formula, space group, system, method, remark, result
TaC, "Fm-3m, no. 225", "freestanding 0.45-nm-thick (100)-oriented thin film, 2-monolayer film, J ∥ [011], 300 K", PBEsol + non-self-consistent spin-orbit coupling on rescaled r2SCAN geometries, not checked against measurements, ballistic conductance per unit width G/W 6.18 G₀/nm; ballistic Landauer conductance per cross-sectional area G/A 1.08 ×10¹⁵ S/m²; ballistic conductance per area normalized to the bulk value 0.998; σ/σ_bulk (same constant τ) 0.771
HfN, "Fm-3m, no. 225", "freestanding 0.48-nm-thick (110)-oriented thin film, 3-monolayer film, J ∥ [001], 300 K", PBEsol on rescaled r2SCAN geometries, not checked against measurements, ballistic-limit G/W (chemical potential shift Δμ = -0.2 eV) 3.03 G₀/nm; ballistic-limit G/W (chemical potential shift Δμ = -0.1 eV) 3.44 G₀/nm; ballistic-limit G/W (chemical potential shift Δμ = +0.1 eV) 4.17 G₀/nm; ballistic-limit G/W (chemical potential shift Δμ = +0.2 eV) 4.33 G₀/nm
Al3Hf, I4/mmm, "free-standing 2.96 nm thick (101) film, D022 structure, 33 atomic layers, both faces Al-terminated and cut 0.90 Å above the next Al layer, 300 K, current along [1-1-1]", r²SCAN, not checked against measurements; partly reconstructed from the ideal cut, ballistic-limit G/W (chemical potential shift Δμ = -0.2 eV) 17.5 G₀/nm; ballistic-limit G/W (chemical potential shift Δμ = -0.1 eV) 16.2 G₀/nm; ballistic-limit G/W (chemical potential shift Δμ = +0.1 eV) 13.7 G₀/nm; ballistic-limit G/W (chemical potential shift Δμ = +0.2 eV) 12.4 G₀/nm
OsSi, "Pm-3m, no. 221", "freestanding 0.44-nm-thick (100)-oriented thin film, 3-atomic-layer slab, Si termination on both surfaces, 300 K, current ∥ [011]", PBEsol + non-self-consistent spin-orbit coupling on rescaled r2SCAN geometries, not checked against measurements, ballistic conductance per unit width G/W 4.61 G₀/nm; ballistic Landauer conductance per cross-sectional area G/A 0.811 ×10¹⁵ S/m²; ballistic conductance per area normalized to the bulk value 2.37; σ/σ_bulk (same constant τ) 1.37
WC, P-6m2, "free-standing 0.71 nm thick (0001) film, 5 atomic layers, both faces W-terminated, with 6.8 F atoms/nm² adsorbed in an ordered layer on the top face, 300 K, current along [11-20]", PBEsol + non-self-consistent spin-orbit coupling on rescaled r2SCAN geometries, not checked against measurements, ballistic-limit G/W (chemical potential shift Δμ = -0.2 eV) 5.09 G₀/nm; ballistic-limit G/W (chemical potential shift Δμ = -0.1 eV) 5.24 G₀/nm; ballistic-limit G/W (chemical potential shift Δμ = +0.1 eV) 4.90 G₀/nm; ballistic-limit G/W (chemical potential shift Δμ = +0.2 eV) 4.94 G₀/nm
Re, "P6_3/mmc, no. 194", "freestanding 1.12-nm-thick (0001)-oriented thin film, 5-monolayer film, J ∥ [1-100], 300 K", PBEsol + non-self-consistent spin-orbit coupling on rescaled r2SCAN geometries, not checked against measurements, ballistic-limit G/W (chemical potential shift Δμ = -0.2 eV) 16.1 G₀/nm; ballistic-limit G/W (chemical potential shift Δμ = -0.1 eV) 17.0 G₀/nm; ballistic-limit G/W (chemical potential shift Δμ = +0.1 eV) 17.3 G₀/nm; ballistic-limit G/W (chemical potential shift Δμ = +0.2 eV) 17.1 G₀/nm
Al2Sc, "Fd-3m, no. 227", "freestanding 1.69-nm-thick (110)-oriented thin film, 13-atomic-layer slab, Al termination on both surfaces, 300 K, current ∥ [001]", RPBE on rescaled r2SCAN geometries, not checked against measurements, ballistic-limit G/W (chemical potential shift Δμ = -0.2 eV) 10.6 G₀/nm; ballistic-limit G/W (chemical potential shift Δμ = -0.1 eV) 8.89 G₀/nm; ballistic-limit G/W (chemical potential shift Δμ = +0.1 eV) 8.10 G₀/nm; ballistic-limit G/W (chemical potential shift Δμ = +0.2 eV) 7.98 G₀/nm
TiSi2, "Fddd, no. 70", "freestanding 1.24-nm-thick (111)-oriented thin film, axes labelled so that a is shortest and c longest, 20-layer slab, both surfaces Si-terminated, cut plane 0.28 Å above the next Si layer, 4.4 N atoms/nm² in an ordered overlayer on the upper surface, T = 300 K, transport along [1-10]", r²SCAN, not checked against measurements, ballistic conductance per unit width G/W 6.12 G₀/nm; ballistic Landauer conductance per cross-sectional area G/A 0.382 ×10¹⁵ S/m²; ballistic conductance per area normalized to the bulk value 0.615; σ/σ_bulk (same constant τ) 0.308
TaAs, "I4_1md, no. 109", "freestanding 1.17-nm-thick (001)-oriented thin film, non-symmetric slab, 8 layers of atoms, tantalum-terminated upper face decorated with ordered oxygen adatoms (8.4 nm⁻²), at 300 K, current parallel to the less resistive <100> axis in the film plane", PBEsol on rescaled r2SCAN geometries, not checked against measurements, ballistic-limit G/W (chemical potential shift Δμ = -0.2 eV) 6.87 G₀/nm; ballistic-limit G/W (chemical potential shift Δμ = -0.1 eV) 5.90 G₀/nm; ballistic-limit G/W (chemical potential shift Δμ = +0.1 eV) 4.03 G₀/nm; ballistic-limit G/W (chemical potential shift Δμ = +0.2 eV) 3.93 G₀/nm
WSi2, I4/mmm, "free-standing 1.14 nm thick (110) film, 5 atomic layers, with 5.6 F atoms/nm² adsorbed in an ordered layer on the top face, 300 K, current along [1-10]", PBEsol + non-self-consistent spin-orbit coupling on rescaled r2SCAN geometries, not checked against measurements; functionals differ widely on its moments, ballistic-limit G/W (chemical potential shift Δμ = -0.2 eV) 5.24 G₀/nm; ballistic-limit G/W (chemical potential shift Δμ = -0.1 eV) 5.62 G₀/nm; ballistic-limit G/W (chemical potential shift Δμ = +0.1 eV) 5.26 G₀/nm; ballistic-limit G/W (chemical potential shift Δμ = +0.2 eV) 5.54 G₀/nm
NbAs, "I4_1md, no. 109", "freestanding 0.69-nm-thick (100)-oriented thin film, thickness: 4 atomic layers, top-side adsorbate: ordered O at 2.4 atoms/nm², temperature: 300 K, transport direction: [001]", RPBE on rescaled r2SCAN geometries, not checked against measurements; a slightly lower magnetic state may exist, ballistic-limit G/W (chemical potential shift Δμ = -0.2 eV) 1.12 G₀/nm; ballistic-limit G/W (chemical potential shift Δμ = -0.1 eV) 0.986 G₀/nm; ballistic-limit G/W (chemical potential shift Δμ = +0.1 eV) 1.37 G₀/nm; ballistic-limit G/W (chemical potential shift Δμ = +0.2 eV) 1.77 G₀/nm
AuAl2, "Fm-3m, no. 225", "freestanding 0.64-nm-thick (110)-oriented thin film, 3-monolayer film, J ∥ [001], 300 K", PBEsol + non-self-consistent spin-orbit coupling on rescaled r2SCAN geometries, not checked against measurements, ballistic conductance per unit width G/W 6.10 G₀/nm; ballistic Landauer conductance per cross-sectional area G/A 0.743 ×10¹⁵ S/m²; ballistic conductance per area normalized to the bulk value 1.12; σ/σ_bulk (same constant τ) 0.815